DFT results

When a (010)-oriented surface of Sc₂Te₃ (P2₁/m) (8.1 Å thick film) is calculated with r2SCAN, the electron affinity is 4.38 eV.
We ran LDA on the (010) surface of FeGeOS (P212121) (3.6 Å film) and found that its electron affinity is 4.50 eV.
We ran HISS on an I substitutional on Cl in a sheet of ClOSc (substitution level 1/8) (remark: doubtful) and found that its electron affinity is 2.98 eV.
When a (100)-oriented surface of ordered PbSe₀.₇₅Te₀.₂₅ (Imm2) (12.4 Å thick film) is calculated with r2SCAN, the electron affinity is 3.46 eV.
When the (010) surface of MgLu2TiO6 (P21/c) (11.1 Å film) is calculated with HSE06, the electron affinity is 2.23 eV.
We ran SOGGA on a (100)-oriented surface of beta-Cl₃CrRb (12.0 Å thick film) (remark: not the ground state) and found that its electron affinity is 3.10 eV.
When a two-dimensional structure of Hf₃S₂Se₆Zr (Pm) (1L) is calculated with HISS, the electron affinity is 4.94 eV.
When a (100)-oriented surface of AgLiMoO₄ (I4̄) (5.0 Å thick film) is calculated with PBEsol, the electron affinity is 3.88 eV.
We ran HSE06 on a (001)-oriented surface of Ni₄PdS₈ (F4̄3m) (4.7 Å thick film) and found that its electron affinity is 5.35 eV.
When a (101)-oriented surface of Br₂Cl₄Rb₂Zr (I4/m) (17.9 Å thick film) is calculated with GAM, the electron affinity is 3.40 eV.
We ran optB88-vdW on a sheet of HfZrS2Se2 (C2/m) (5 layers) and found that its electron affinity is 5.44 eV.
We ran HISS on a (100)-oriented surface of ordered In₀.₈Al₀.₂Sb (I4̄m2) (6.9 Å thick film) and found that its electron affinity is 4.40 eV.